Simulation summary

At the r2SCAN with HSE06 band edges level, Re3Ti on an a-Al2O3 substrate (remark: a learned potential made the glass; doubtful) shows a hole barrier of 4.46 eV.

According to r2SCAN with HSE06 band edges, GaSc on an a-ZrO2 substrate (remark: a learned potential made the glass; doubtful) has a hole barrier of 4.29 eV.

At the r2SCAN with HSE06 band edges level, Zr3Nb on an a-SiO2 substrate (remark: a learned potential made the glass; doubtful) shows a hole barrier of 5.62 eV.

According to r2SCAN with HSE06 band edges, La3Si on an a-HfO2 substrate (remark: a learned potential made the glass; doubtful) has a hole barrier of 4.63 eV.

At the r2SCAN with HSE06 band edges level, CrW on an a-ZrO2 substrate (remark: a learned potential made the glass; doubtful) shows a hole barrier of 3.79 eV.

At the r2SCAN with HSE06 band edges level, Nb3Ti on amorphous Al2O3 (remark: a learned potential made the glass; doubtful) shows a hole barrier of 4.55 eV.

According to r2SCAN with HSE06 band edges, Al3Ru on an a-ZrO2 substrate (remark: a learned potential made the glass; doubtful) has a hole barrier of 4.28 eV.

At the r2SCAN with HSE06 band edges level, CoSn on amorphous HfO2 (remark: a learned potential made the glass; doubtful) shows a hole barrier of 3.47 eV.

At the r2SCAN with HSE06 band edges level, Al3Mo on amorphous ZrO2 (remark: a learned potential made the glass; doubtful) shows a hole barrier of 4.17 eV.

At the r2SCAN with HSE06 band edges level, MoTa on an a-SiO2 substrate (remark: a learned potential made the glass; doubtful) shows a hole barrier of 5.31 eV.

At the r2SCAN with HSE06 band edges level, HfIn on amorphous HfO2 (remark: a learned potential made the glass; doubtful) shows a hole barrier of 4.15 eV.

According to r2SCAN+rVV10 with HSE06 band edges, the BiOCl monolayer/Cd(10-10) interface (remark: this method failed a lab check: a barrier's change between two contacts, against spectra) has a hole barrier of 3.80 eV.

At the r2SCAN with hybrid band edges level, 4H-SiC with an a-Al0.9Si0.1O1.55 overlayer (remark: a learned potential made the glass) shows a hole barrier of 3.15 eV.

At the r2SCAN with hybrid band edges level, 4H-SiC with an a-Ga0.7Al0.3O1.5 overlayer (remark: a learned potential made the glass) shows a hole barrier of 2.75 eV.

According to r2SCAN with HSE06 band edges, BeSb on amorphous Al2O3 (remark: a learned potential made the glass; doubtful) has a hole barrier of 4.47 eV.

According to r2SCAN with HSE06 band edges, Ag3Hf on an a-ZrO2 substrate (remark: a learned potential made the glass; doubtful) has a hole barrier of 4.12 eV.

At the r2SCAN with HSE06 band edges level, Ni3Zr on an a-Al2O3 substrate (remark: a learned potential made the glass; doubtful) shows a hole barrier of 4.27 eV.

At the r2SCAN with HSE06 band edges level, W3Re on an a-SiO2 substrate (remark: a learned potential made the glass; doubtful) shows a hole barrier of 5.01 eV.

At the r2SCAN with HSE06 band edges level, NbRe on an a-ZrO2 substrate (remark: a learned potential made the glass; doubtful) shows a hole barrier of 3.95 eV.

At the r2SCAN with HSE06 band edges level, Au3Ti on an a-SiO2 substrate (remark: a learned potential made the glass; doubtful) shows a hole barrier of 4.93 eV.

According to r2SCAN with hybrid band edges, 4H-SiC with an a-Nb0.6Ga0.4O2.1 overlayer (remark: a learned potential made the glass) has a hole barrier of 2.63 eV.

According to r2SCAN with hybrid band edges, GaN with an a-Ti0.7Nb0.3O2.15 overlayer (remark: a learned potential made the glass) has a hole barrier of 1.14 eV.

At the r2SCAN with HSE06 band edges level, Ir3Ti on an a-ZrO2 substrate (remark: a learned potential made the glass; doubtful) shows a hole barrier of 3.29 eV.

According to r2SCAN with HSE06 band edges, Ba3Ir on an a-Al2O3 substrate (remark: a learned potential made the glass; doubtful) has a hole barrier of 5.09 eV.

According to r2SCAN with HSE06 band edges, AlZr on amorphous Al2O3 (remark: a learned potential made the glass; doubtful) has a hole barrier of 4.64 eV.

According to r2SCAN with HSE06 band edges, Zr3Pt on an a-HfSiO4 substrate (remark: a learned potential made the glass; doubtful) has a hole barrier of 4.89 eV.

At the r2SCAN with HSE06 band edges level, MgRe on an a-Al2O3 substrate (remark: a learned potential made the glass; doubtful) shows a hole barrier of 4.92 eV.

At the r2SCAN+rVV10 with HSE06 band edges level, the Ti2AlC(0001) [P63/mmc]/Bi2OS2(001) [P4/nmm] interface (remark: this method failed a lab check: a barrier's change between two metals on one substrate) shows a hole barrier of 1.37 eV.

According to r2SCAN with HSE06 band edges, Co3Au on an a-Al2O3 substrate (remark: a learned potential made the glass; doubtful) has a hole barrier of 3.72 eV.

At the r2SCAN with HSE06 band edges level, AlRh on an a-SiO2 substrate (remark: a learned potential made the glass; doubtful) shows a hole barrier of 5.04 eV.

At the r2SCAN with HSE06 band edges level, Nb on an a-SiO2 substrate (remark: a learned potential made the glass; doubtful) shows a hole barrier of 5.26 eV.

According to r2SCAN+rVV10 with HSE06 band edges, the Na(100) [Im-3m]/Pb2ZrTiO6(110) [I4mm] [perovskite (100)] interface (remark: this method failed a lab check: a barrier's change between two metals on one substrate) has a hole barrier of 3.41 eV.